We ran r2SCAN-D4/SMD//B3LYP-D4 on the aqueous cleavage of the Ge-Ge bond of GeH2-Ge on an edge of a ten-atom cage cut from germanium and capped with H, as on a (100) face (a cluster model of germanium) by HF (microsolvated by 3 additional H2O, c(etchant) = 1 mol/L, direct path without an adduct) (remark: this method missed its lab check; ωB97M-V's barriers for Ge and SiGe are far above those from measured etch rates) and found that its activation free energy at 25 °C (largest rise from the reactants or any earlier minimum) is 155.4 kJ/mol and its log10 k (Eyring, per bond, k in s⁻¹, 25 °C, 1 M etchant) is -14.4. We ran ωB97M-V/C-PCM//B3LYP-D4 on Cd-S bond oxidation in an aqueous medium with H₂O₂ as the oxidizing agent (CdS represented by a Cd(OH)(H₂O)₂-SH cluster) (3 further explicit waters, etchant at 1 mol/L, a second alternative to the lowest path found, multistep oxidation) (remark: this method missed its lab check; a structure keeps a stray imaginary mode; probably too high, as this functional overestimates saddles with a long O-O bond; the metal has fewer neighbors than in many solids, so may react far more easily than its film; the metal may hold too few waters; ωB97M-V's barriers on metals are below measured ones) and found that its activation free energy at 25 °C (largest rise from the reactants or any earlier minimum) is 132.7 kJ/mol. When the aqueous Si(OH)₃-F + H2O reaction (Si-F cleavage) (in neat water with 4 additional explicit waters, associative route) is calculated with LC-ωPBE-D3(BJ)/SMD//B3LYP-D4 (remark: this method missed its lab check), the activation free energy at 25 °C (largest rise from the reactants or any earlier minimum) is 72.4 kJ/mol and the log10 k (Eyring, per bond, k in s⁻¹, 25 °C, pure water) is 0.1. We ran PBE0-D3(BJ)/SMD//B3LYP-D4 on the H₃O⁺ acid hydrolysis of the Si-H bond in SiH₂(SiH₃)-H in aqueous solution (Si cluster model) (microsolvated by 3 additional H2O, c(etchant) = 1 mol/L, direct path without an adduct) (remark: this method missed its lab check; probably too high, as the hydronium must stay beside the bond) and found that its activation free energy at 25 °C (largest rise from the reactants or any earlier minimum) is 127.0 kJ/mol and its log10 k (Eyring, per bond, k in s⁻¹, 25 °C, 1 M etchant) is -9.5. We ran PBE0-D3(BJ)/SMD//B3LYP-D4 on the cleavage of the Si–Ge bond by aqueous F⁻ in the Si(SiH₃)₂(OH)-GeH₃ cluster model of SiGe (associative pathway, 3 additional explicit waters, etchant concentration 1 mol/L) (remark: this method missed its lab check; a lower path may exist; ωB97M-V's barriers for Ge and SiGe are far above those from measured etch rates) and found that its activation free energy at 25 °C (largest rise from the reactants or any earlier minimum) is 53.6 kJ/mol and its log10 k (Eyring, per bond, k in s⁻¹, 25 °C, 1 M etchant) is 3.4. When Si-Si bond oxidation in an aqueous medium with HO₂⁻ as the oxidant (silicon represented by a SiF₃-SiH₂SiH₃ cluster) (1 M etchant, +3 explicit H2O, multi-step oxidation) is calculated with DLPNO-CCSD(T)/CBS//B3LYP-D4 plus ωB97M-V/SMD solvation (remark: this method missed its lab check; another path, with a much lower barrier, may be taken instead), the activation free energy at 25 °C (largest rise from the reactants or any earlier minimum) is 75.7 kJ/mol and the log10 k (Eyring, per bond, k in s⁻¹, 25 °C, 1 M etchant) is -0.5. When the aqueous cleavage of the Si-C bond of SiF3-CH=CH2 (a cluster model of a low-k film, as made or after a plasma) by acid hydrolysis with H3O⁺ (associative pathway, 3 additional explicit waters, etchant concentration 1 mol/L) is calculated with ωB97M-V/SMD//B3LYP-D4 (remark: this method missed its lab check; probably too high, as the hydronium must stay beside the bond), the activation free energy at 25 °C (largest rise from the reactants or any earlier minimum) is 148.4 kJ/mol, the log10 k (Eyring, per bond, k in s⁻¹, 25 °C, 1 M etchant) is -13.2 and the common logarithm of the per-bond second-order rate constant k_2 in L mol⁻¹ s⁻¹ (Eyring theory, 25 °C, infinite dilution) is -13.2. When Si-Si bond oxidation in an aqueous medium with HO₂⁻ as the oxidant (silicon represented by a SiH(SiH₃)₂-SiH₃ cluster) (1 further explicit water, etchant at 1 mol/L, multistep oxidation) is calculated with ωB97M-V/C-PCM//B3LYP-D4 (remark: this method missed its lab check; with so few waters the barrier may be far off), the activation free energy at 25 °C (largest rise from the reactants or any earlier minimum) is 21.4 kJ/mol and the log10 k (Eyring, per bond, k in s⁻¹, 25 °C, 1 M etchant) is 9.0.